First-principles data

A Bi_Zn center in fcc Zn (1 in 27) was studied in MACE-MPA-0 (machine-learned potential), where its energy of substitution equals 1.42 eV.
Within rev-vdW-DF2, 3R-MoSe2 is found to have a harmonic mean of the directional hole effective masses of 0.836 m_e. In experiments on MoSe2 (phase not stated), the hole mass is 0.67 m_e (monolayer, spin-resolved, lighter of two spin-split valence bands).
Within r2SCAN+SOC, a Ta_Ti center (site 1 of 2) in Ti4Co4SbAs3 (P-43m) (1 in 8) (remark: doubtful: it includes the strain energy of another functional's geometry) is found to have an energy of substitution of 1.68 eV.
Within MACE-MPA-0 (machine-learned potential), TaVSb2O10 (Cm) (remark: doubtful: the cell and its end members may not have kept one structure) is found to have a ΔE_mix vs. Pm TaSbO5 and Pm VSbO5 of -5.012 meV/atom.